First-principles data

Formula, Case, Theory, Remark, Result
the reaction AlH(CH3)2* + TiF4* → AlH(CH3)2F* + TiF3* on Al-terminated Al3Ti(110), -, harmonic transition-state theory on r2SCAN+rVV10//rev-vdW-DF2, the same calculation in rev-vdW-DF2 missed its lab check on barriers; may include the slab's own magnetism, "common logarithm of the rate constant of the back reaction in s⁻¹ per site, at 300 °C and unit coverages 7.8"
the reaction CH2NH* → CH2* + NH* on Si-terminated C49-TiSi2(021) (axes a < c < b), -, harmonic transition-state theory on r2SCAN+rVV10//rev-vdW-DF2, the same calculation in rev-vdW-DF2 missed its lab check on barriers, "common logarithm of the rate constant of the back reaction in s⁻¹ per site, at 300 °C and unit coverages -1.5; log10 γ at 300 °C, γ = reaction probability per gas-surface collision 0.0"
Rh(PF3)4* dissociation into Rh(PF3)3* and PF3* on Rh(111), -, harmonic transition-state theory on r2SCAN+rVV10//rev-vdW-DF2, the same calculation in rev-vdW-DF2 missed its lab check on barriers; a bond is so stretched that an adsorbate may be little more than its pieces; the slab's lower magnetic state isn't used, "common logarithm of the rate constant of the back reaction in s⁻¹ per site, at 300 °C and unit coverages -3.0"
reaction Al(CH3CH(CH2)CH3)3I* + Cu* → Al(CH3CH(CH2)CH3)2I* + Cu(CH3CH(CH2)CH3)* on Al-terminated θ-CuAl2(001), -, harmonic transition-state theory on rev-vdW-DF2, "this method missed its lab check on barriers; the saddle is only one stage's, and another may be higher; DFT didn't follow the whole path; the saddle is mainly another motion than the bond's breaking", "common logarithm of the rate constant of the back reaction in s⁻¹ per site, at 300 °C and unit coverages 3.8"
Mo(NH)F4* → MoF4* + NH* on the Mo/N-terminated β-Mo2N(001) surface, -, harmonic transition-state theory on r2SCAN+rVV10//rev-vdW-DF2, the same calculation in rev-vdW-DF2 missed its lab check on barriers; may include the slab's own magnetism, "common logarithm of the rate constant of the back reaction in s⁻¹ per site, at 300 °C and unit coverages -3.4"
reaction C2* → 2 C* on Ru(0001) precovered with 11.8 F per nm², periodic surface cell of 1.02 square nanometres, harmonic transition-state theory on optB88-vdW//rev-vdW-DF2, "the same calculation in rev-vdW-DF2 missed its lab check on clean surfaces' barriers; the barrier may be too high, as the path starts above the reactants' lowest state", "common logarithm of the rate constant of the back reaction in s⁻¹ per site, at 300 °C and unit coverages -2.9"
"MoSi2(10-11) surface reaction SiI3OH* → SiI2OH* + I* (hexagonal crystal structure, Si-terminated slab)", -, harmonic transition-state theory on rev-vdW-DF2, this method missed its lab check on barriers; the surface itself rearranges, "common logarithm of the rate constant of the back reaction in s⁻¹ per site, at 300 °C and unit coverages -6.0"
reaction Si2H6* → 2 SiH3* on Si-terminated CoSi2(111) precovered with 1.8 PF3 per nm², periodic surface cell of 1.12 square nanometres, harmonic transition-state theory on RPBE//rev-vdW-DF2, -, "common logarithm of the rate constant of the back reaction in s⁻¹ per site, at 300 °C and unit coverages -7.2; log10 of the unblocked reaction probability per gas-surface encounter at 300 °C (no blocking by the layer) -16.3"
elementary step *OH → *H + *O on the Si-terminated (10-12) surface of TaSi2, -, harmonic transition-state theory on optB88-vdW//rev-vdW-DF2, the same calculation in rev-vdW-DF2 missed its lab check on barriers; the surface itself rearranges, "common logarithm of the rate constant of the back reaction in s⁻¹ per site, at 300 °C and unit coverages -0.4"
the reaction Mo(Cp)* → Mo* + (Cp)* on Mo(110) precovered with 10.7 O per nm², 1.12 nm² cell, harmonic transition-state theory on RPBE//rev-vdW-DF2, "the layer rearranges into a higher form than its reference, and a lower one may exist; the layer has a lower arrangement that the search missed; the saddle has no imaginary mode on a rigid slab; DFT didn't follow the whole path", "common logarithm of the rate constant of the back reaction in s⁻¹ per site, at 300 °C and unit coverages -3.1"
MoF5(ads) → MoF4(ads) + F(ads) on Si-terminated Mo3Si(110), -, harmonic transition-state theory on RPBE//rev-vdW-DF2, a bond is so stretched that an adsorbate may be little more than its pieces; further bonds break past the saddle, "common logarithm of the rate constant of the back reaction in s⁻¹ per site, at 300 °C and unit coverages 2.5"
the reaction Ti(CH3)2* + H* → Ti(CH3)* + CH4* on N/Ti-terminated TiN(100), -, harmonic transition-state theory on rev-vdW-DF2, "this method missed its lab check on barriers; only an estimate, as no saddle converged", "common logarithm of the rate constant of the back reaction in s⁻¹ per site, at 300 °C and unit coverages 12.2"
"SiH3OC(CH3)(CHC(CH3)(O))(a) fragmentation to acac(a) + SiH3(a) on (011)-oriented, Si-terminated RhSi (MnP type, axes chosen so that b < a < c)", acac: acetylacetonate, harmonic transition-state theory on r2SCAN+rVV10//rev-vdW-DF2, the same calculation in rev-vdW-DF2 missed its lab check on barriers; DFT didn't follow the whole path, "common logarithm of the rate constant of the back reaction in s⁻¹ per site, at 300 °C and unit coverages -0.1; log10 γ at 300 °C, γ = reaction probability per gas-surface collision 0.0"
reaction HCl* + O* → OH* + Cl* on Sc/Si-terminated ScSi(010) (axes c < a < b), -, harmonic transition-state theory on r2SCAN+rVV10//rev-vdW-DF2, "the same calculation in rev-vdW-DF2 missed its lab check on barriers; the program warned about an electronic state; only an estimate, as no saddle converged; a reactant or product has no intact minimum", "common logarithm of the rate constant of the back reaction in s⁻¹ per site, at 300 °C and unit coverages -9.6"
reaction Co(iPr-amd)2* → Co(CH3CH(CH2)NC(CH3)NCH(CH3)CH3)(iPr-amd)* + H* on Co(0001), "iPr-amd: N,N'-diisopropylacetamidinate", harmonic transition-state theory on RPBE//rev-vdW-DF2, "may be bound too weakly, as this method favours another spin", "common logarithm of the rate constant of the back reaction in s⁻¹ per site, at 300 °C and unit coverages 1.0; log10 γ at 300 °C, γ = reaction probability per gas-surface collision -34.4"
reaction AlH(CH3)2Cl* + RuCl3* → Ru(CH3)Cl3* + AlH(CH3)Cl* on the Al-terminated RuAl(100) surface, -, harmonic transition-state theory on r2SCAN+rVV10//rev-vdW-DF2, "the same calculation in rev-vdW-DF2 missed its lab check on barriers; the barrier may be too low, as DFT didn't follow the whole path", "common logarithm of the rate constant of the back reaction in s⁻¹ per site, at 300 °C and unit coverages 6.2"
reaction BC* → B* + C* on Ru/Si-terminated CsCl-type RuSi(110), -, harmonic transition-state theory on r2SCAN+rVV10//rev-vdW-DF2, the same calculation in rev-vdW-DF2 missed its lab check on barriers, "common logarithm of the rate constant of the back reaction in s⁻¹ per site, at 300 °C and unit coverages 7.2"
reaction HCl* → Cl* + H* on Si-terminated ZrSi2(021) (axes c < a < b), -, harmonic transition-state theory on optB88-vdW//rev-vdW-DF2, the same calculation in rev-vdW-DF2 missed its lab check on barriers; the saddle is mainly another motion than the bond's breaking, "common logarithm of the rate constant of the back reaction in s⁻¹ per site, at 300 °C and unit coverages -3.4; log10 γ at 300 °C, γ = reaction probability per gas-surface collision -0.2"
the reaction Al(CH3)3Cl* + RhCl2* → Al(CH3)2Cl* + Rh(CH3)Cl2* on Al/Rh-terminated RhAl(110), -, harmonic transition-state theory on optB88-vdW//rev-vdW-DF2, "the same calculation in rev-vdW-DF2 missed its lab check on barriers; the saddle is only one stage's, and another may be higher; DFT didn't follow the whole path", "common logarithm of the rate constant of the back reaction in s⁻¹ per site, at 300 °C and unit coverages 5.7"
the reaction WOCl4* + Si* → WOCl3* + SiCl* on Si-terminated tetragonal WSi2(112), -, harmonic transition-state theory on optB88-vdW//rev-vdW-DF2, "the same calculation in rev-vdW-DF2 missed its lab check on barriers; the surface itself rearranges; the saddle has no imaginary mode on a rigid slab; the barrier may be far too high, as the path may not begin at the reactant's lowest pose", "common logarithm of the rate constant of the back reaction in s⁻¹ per site, at 300 °C and unit coverages 2.8"
surface reaction AlH(N(CH3)3)(ads) → AlH(ads) + N(CH3)3(ads) on Pt(111), -, harmonic transition-state theory on r2SCAN+rVV10//rev-vdW-DF2, the same calculation in rev-vdW-DF2 missed its lab check on barriers, "common logarithm of the rate constant of the back reaction in s⁻¹ per site, at 300 °C and unit coverages 4.6"
the reaction SiIN(C(CH3)(NCH3))(CH3)* → Me-amd* + SiI* on Si-terminated IrSi(011) (axes b < a < c), "Me-amd: N,N'-dimethylacetamidinate", harmonic transition-state theory on RPBE//rev-vdW-DF2, an adsorbate has partly split, "common logarithm of the rate constant of the back reaction in s⁻¹ per site, at 300 °C and unit coverages 7.6"
formation of SiH* and H* from SiH2* on the Co/Si-terminated CoSi(100) slab at an initial coverage of 12.8 Si* per nm², periodic surface cell of 1.17 square nanometres, harmonic transition-state theory on r2SCAN+rVV10//rev-vdW-DF2, "the same calculation in rev-vdW-DF2 missed its lab check on clean surfaces' barriers; the surface itself rearranges; the layer rearranges into a higher form than its reference, and a lower one may exist; the slab's lower magnetic state isn't used", "common logarithm of the rate constant of the back reaction in s⁻¹ per site, at 300 °C and unit coverages 8.1"
reaction AlH2(Me-amd)* → AlH(Me-amd)* + H* on Cu(111), "Me-amd: N,N'-dimethylacetamidinate", harmonic transition-state theory on optB88-vdW//rev-vdW-DF2, "the same calculation in rev-vdW-DF2 missed its lab check on barriers; no saddle, as the path falls straight to the products; a reactant or product has no intact minimum", "common logarithm of the rate constant of the back reaction in s⁻¹ per site, at 300 °C and unit coverages 9.5"
CHC* → CH* + C* on Ni/Si-terminated NiSi(111), -, harmonic transition-state theory on optB88-vdW//rev-vdW-DF2, "the same calculation in rev-vdW-DF2 missed its lab check on barriers; the surface itself rearranges; the saddle has no imaginary mode on a rigid slab; the barrier may be too low, as DFT didn't follow the whole path", "common logarithm of the rate constant of the back reaction in s⁻¹ per site, at 300 °C and unit coverages -1.6"
SiI2(ads) → SiI(ads) + I(ads) on Si-terminated NbSi2(10-12), -, harmonic transition-state theory on r2SCAN+rVV10//rev-vdW-DF2, the same calculation in rev-vdW-DF2 missed its lab check on barriers; a pose with a barely broken bond is lower, "common logarithm of the rate constant of the back reaction in s⁻¹ per site, at 300 °C and unit coverages 2.8"
conversion of adsorbed N(CH3)2 and adsorbed N2H4 into adsorbed HN(CH3)2 and adsorbed NH2NH on Hf/N-terminated HfN(100), -, harmonic transition-state theory on r2SCAN+rVV10//rev-vdW-DF2, the same calculation in rev-vdW-DF2 missed its lab check on barriers; the program warned about an electronic state; a lower minimum than the products' lies just after the saddle, "common logarithm of the rate constant of the back reaction in s⁻¹ per site, at 300 °C and unit coverages 11.2"
*AlFI3 → *AlI3 + *F on the Al/Ir-terminated IrAl(110) facet, -, harmonic transition-state theory on rev-vdW-DF2, "this method missed its lab check on barriers; the barrier may be far too high, as the path may not begin at the reactant's lowest pose; only an estimate, as no saddle converged", "common logarithm of the rate constant of the back reaction in s⁻¹ per site, at 300 °C and unit coverages 4.5"
surface reaction AlH(CH3)2Br* + TiBr3* → Al(CH3)2Br* + TiHBr3* on the Al-terminated γ-TiAl(110) surface, -, harmonic transition-state theory on r2SCAN+rVV10//rev-vdW-DF2, "the same calculation in rev-vdW-DF2 missed its lab check on barriers; close to its periodic image, so may depend on the cell's size; the barrier may be far too high, as the path may not begin at the reactant's lowest pose; only an estimate, as no saddle converged; the slab's lower magnetic state isn't used", "common logarithm of the rate constant of the back reaction in s⁻¹ per site, at 300 °C and unit coverages 4.7"
H2O* + I* → HI* + OH* on Si-terminated NiSi2(111), -, harmonic transition-state theory on optB88-vdW//rev-vdW-DF2, the same calculation in rev-vdW-DF2 missed its lab check on barriers; no saddle was found on the path, "common logarithm of the rate constant of the back reaction in s⁻¹ per site, at 300 °C and unit coverages 12.7"
*CoCl2 → *CoCl + *Cl on the Al/Co-terminated CoAl(110) facet, -, harmonic transition-state theory on r2SCAN+rVV10//rev-vdW-DF2, "the same calculation in rev-vdW-DF2 missed its lab check on barriers; the energy of spin polarization is rev-vdW-DF2's; the program warned about an electronic state; may be off by tenths of an eV, from the treatment of spin; may be too high, as its change with spin is borrowed; it probably has a faster way to split; no saddle was found on the path; the slab's lower magnetic state isn't used", "common logarithm of the rate constant of the back reaction in s⁻¹ per site, at 300 °C and unit coverages 7.8"
COH* → OH* + C* on Si-terminated PtSi(011) (b < a < c setting), -, harmonic transition-state theory on r2SCAN+rVV10//rev-vdW-DF2, the same calculation in rev-vdW-DF2 missed its lab check on barriers, "common logarithm of the rate constant of the back reaction in s⁻¹ per site, at 300 °C and unit coverages -8.7"